MnCo3 [I4/mmm, No. 139] was studied in r2SCAN meta-GGA, where its absorption of a small sphere in water (400 to 700 nm) equals 15 μm²/μm³ and its absorption of a small sphere in water (700 to 1350 nm) equals 4.4 μm²/μm³.
Ta8W2Ru [C2/m] was studied in r2SCAN meta-GGA, where its absorption of a small sphere in water (400 to 700 nm) equals 12 μm²/μm³ and its absorption of a small sphere in water (700 to 1350 nm) equals 4.2 μm²/μm³.
SrZn2Sb2 [P-3m1, No. 164] was studied in r²SCAN+rVV10, where its absorption of a small sphere in water (400 to 700 nm) equals 5.6 μm²/μm³ and its absorption of a small sphere in water (700 to 1350 nm) equals 0.80 μm²/μm³.
Within r2SCAN meta-GGA, β-ZrNiH [Cmcm, No. 63] is found to have an absorption of a small sphere in water (400 to 700 nm) of 16 μm²/μm³ and an absorption of a small sphere in water (700 to 1350 nm) of 5.1 μm²/μm³.
Y6MgAg5 [Immm, No. 71] was studied in r2SCAN meta-GGA, where its absorption of a small sphere in water (400 to 700 nm) equals 29 μm²/μm³ and its absorption of a small sphere in water (700 to 1350 nm) equals 8.4 μm²/μm³.
Ta4Sn [C2/m, No. 12] was studied in r2SCAN meta-GGA, where its absorption of a small sphere in water (400 to 700 nm) equals 11 μm²/μm³ and its absorption of a small sphere in water (700 to 1350 nm) equals 4.1 μm²/μm³.
Ba3Sn5 [Cmcm, No. 63] was studied in r2SCAN meta-GGA, where its absorption of a small sphere in water (400 to 700 nm) equals 14 μm²/μm³ and its absorption of a small sphere in water (700 to 1350 nm) equals 5.3 μm²/μm³.
Within r2SCAN meta-GGA, Sc5Mg2Ir2Pd [P4/mbm, No. 127] is found to have an absorption of a small sphere in water (400 to 700 nm) of 20 μm²/μm³ and an absorption of a small sphere in water (700 to 1350 nm) of 5.4 μm²/μm³.
BaPd4In2Sn [R-3m, No. 166] was studied in r2SCAN meta-GGA, where its absorption of a small sphere in water (400 to 700 nm) equals 30 μm²/μm³ and its absorption of a small sphere in water (700 to 1350 nm) equals 4.8 μm²/μm³.
Within r2SCAN meta-GGA, CaLaPd5As2 [P4/mmm] is found to have an absorption of a small sphere in water (400 to 700 nm) of 21 μm²/μm³ and an absorption of a small sphere in water (700 to 1350 nm) of 5.5 μm²/μm³.
Within r2SCAN meta-GGA, Lu3Ni2Ge3 [Cmcm] is found to have an absorption of a small sphere in water (400 to 700 nm) of 15 μm²/μm³ and an absorption of a small sphere in water (700 to 1350 nm) of 5.7 μm²/μm³.
Within r2SCAN meta-GGA, Cr2RhC [R3m, No. 160] is found to have an absorption of a small sphere in water (400 to 700 nm) of 11 μm²/μm³ and an absorption of a small sphere in water (700 to 1350 nm) of 2.8 μm²/μm³.
Within r2SCAN meta-GGA, Y2HfTaN4 [P2/m, No. 10] is found to have an absorption of a small sphere in water (400 to 700 nm) of 52 μm²/μm³ and an absorption of a small sphere in water (700 to 1350 nm) of 2.9 μm²/μm³.
Within r2SCAN meta-GGA, SrNiPdSn2 [I-4m2, No. 119] is found to have an absorption of a small sphere in water (400 to 700 nm) of 24 μm²/μm³ and an absorption of a small sphere in water (700 to 1350 nm) of 10 μm²/μm³.
BaScIn [P4/nmm, No. 129] was studied in r2SCAN meta-GGA, where its absorption of a small sphere in water (400 to 700 nm) equals 21 μm²/μm³ and its absorption of a small sphere in water (700 to 1350 nm) equals 5.8 μm²/μm³.
Within r2SCAN meta-GGA, Ba3PdAg [Cmcm, No. 63] is found to have an absorption of a small sphere in water (400 to 700 nm) of 34 μm²/μm³ and an absorption of a small sphere in water (700 to 1350 nm) of 9.5 μm²/μm³.
ScPdGe [P-62m, No. 189] was studied in r2SCAN meta-GGA, where its absorption of a small sphere in water (400 to 700 nm) equals 15 μm²/μm³ and its absorption of a small sphere in water (700 to 1350 nm) equals 7.3 μm²/μm³.
Within r2SCAN meta-GGA, Sr2Pt4ZnGa3 [P-4m2, No. 115] is found to have an absorption of a small sphere in water (400 to 700 nm) of 26 μm²/μm³ and an absorption of a small sphere in water (700 to 1350 nm) of 5.4 μm²/μm³.
ordered Ta0.6Nb0.4 [I4/mmm, No. 139] was studied in r2SCAN meta-GGA, where its absorption of a small sphere in water (400 to 700 nm) equals 16 μm²/μm³ and its absorption of a small sphere in water (700 to 1350 nm) equals 4.1 μm²/μm³.
Within r2SCAN meta-GGA, La2YCo2B2N3 [I4/mmm, No. 139] is found to have an absorption of a small sphere in water (400 to 700 nm) of 17 μm²/μm³ and an absorption of a small sphere in water (700 to 1350 nm) of 5.5 μm²/μm³.
Within r2SCAN meta-GGA, RuPdAs [F-43m, No. 216] is found to have an absorption of a small sphere in water (400 to 700 nm) of 19 μm²/μm³ and an absorption of a small sphere in water (700 to 1350 nm) of 6.0 μm²/μm³.
AcPdSi3 [I4mm] was studied in r2SCAN meta-GGA, where its absorption of a small sphere in water (400 to 700 nm) equals 11 μm²/μm³ and its absorption of a small sphere in water (700 to 1350 nm) equals 5.2 μm²/μm³.
SrLaPd5Ge2 [P4/mmm, No. 123] was studied in r2SCAN meta-GGA, where its absorption of a small sphere in water (400 to 700 nm) equals 21 μm²/μm³ and its absorption of a small sphere in water (700 to 1350 nm) equals 7.4 μm²/μm³.
Within r2SCAN meta-GGA, La2P3 [R-3m, No. 166] is found to have an absorption of a small sphere in water (400 to 700 nm) of 15 μm²/μm³ and an absorption of a small sphere in water (700 to 1350 nm) of 5.3 μm²/μm³.